[r²SCAN] lithium calcium nickel germanide (LiCaNi₂Ge₂) (#164): ρ_calc = 5.32 g/cm^3, signed distance to the hull of all other phases (positive above) = -22 meV atom⁻¹, atomization energy per atom = 3.98 eV atom⁻¹, Fermi-level density of states = 0.42 per eV per atom
[r²SCAN] Zr3Ta2C5 (R-3m): volume = 12.2 Å³/atom
[DD-RSH-CAM with spin-orbit coupling] BF₈Sb (#14): calculated DD-RSH-CAM direct–fundamental gap difference E_g,dir − E_g = 0.00 eV
[r²SCAN] Sc-W-Ag compound Sc₃₁WAg₃₂ (#229): shear elastic modulus = 29 GPa, elastic modulus (E) = 79 GPa
[HSE06 with spin-orbit coupling where it matters, over all directions] HfGeO4 (I41/a), carriers: electrons: electron band mass = 0.85 m0
[r²SCAN] Cr2VO6 (P42/mnm): maximum local magnetic moment = 2.01 μB, saturation magnetization = 0.68 T, absolute spin polarisation at the Fermi level = 100 %, E(lowest non-FM order) − E(FM) = 51 meV per magnetic atom
[r²SCAN+rVV10] (001) arsenic(III) sulfide surface (#2): electron affinity E_ea calculated with a semilocal XC functional = 4.50 eV, depth of the valence band maximum below the vacuum level in semilocal DFT = 5.78 eV
[r²SCAN] hafnium cobalt arsenide (Hf₂CoAs) (#11), (111) surface: workfunction = 4.03 eV
[r²SCAN] zirconium nickel germanide (ZrNi₄Ge₂) (#136): bulk modulus B = 185 GPa
[r²SCAN] strontium cobalt tantalum oxide (Sr₄CoTaO₈) (#65): shear elastic modulus = 84 GPa, elastic modulus (E) = 211 GPa
[r²SCAN] BiC₂Zr₃ (#194): elongation of the Wulff shape = 1, flatness of the crystal's equilibrium form = 1.648, Wulff area fraction of the main facet family = 52 %, area-averaged γ of the equilibrium crystal shape (ECS) = 1.29 J/m^2, 5 nm particle formation energy = -0.669 eV atom⁻¹, equilibrium crystal shape (ECS) sphericity Ψ = 0.87
[the study of a defect (r²SCAN+rVV10, against HSE06's band edges)] 3R-molybdenum diselenide, Se-site Sb (SbSe): defect formation energy for a midgap Fermi level, minimized over the allowed atomic chemical potentials = 0.55 eV
[r²SCANh] Zn15BeTa8N24 (P1): total magnetic moment per atom = 0.00 μ_B/atom
[a search for surface states (r²SCAN)] defect chalcopyrite ZnGa2Se4 (I-4) (remark: may differ on a face or cut of like energy): calculated E_g(surface, semilocal) = 1.32 eV
[r²SCAN] Co-Ir compound Co₅Ir₂ (#12): heat of formation = 0.04 eV atom⁻¹
[r²SCAN] Ti-Co-Pt compound Ti₂Co₃Pt₃ (#47): volume = 13.5 Å³/atom
[r²SCAN] titanium vanadium oxide (TiVO₃) (#148), (0001) surface, slab: large: energy of hydrogen adsorption with the regularized-restored SCAN (r²SCAN) functional = -0.39 eV, energy of nitrogen adsorption with the regularized-restored SCAN (r²SCAN) functional = -0.28 eV, r2SCAN-calculated ΔΔE_ads(H − N) = -0.109 eV
[r²SCAN+rVV10] scandium arsenide (Sc₅As₃) (#62): shear elastic modulus = 52 GPa, elastic modulus (E) = 131 GPa
[r²SCAN+rVV10] holmium orthovanadate (#141): self-trapped hole (STH) level above E_v = 0.82 eV, energy gain upon hole self-trapping = 0.286 eV
[r²SCAN] Y-Mg-Pd compound YMg₅Pd₆ (#65): calculated E_g = 0.00 eV
[HSE] AsCdInS (#29): calculated E_g = 1.25 eV
[r²SCANh] Al₁₅AsMg₂₄N₃₂ (#1), spin-paired calculation: heat of formation = -1.07 eV atom⁻¹
[r²SCAN] Sr-Co-Al compound SrCo₂Al₉ (#191), (112̄0) surface, spin-paired calculation: workfunction = 4.06 eV
[r²SCAN+rVV10] half-Heusler MgNiSb (F-43m): total magnetic moment per atom = 0.00 μ_B/atom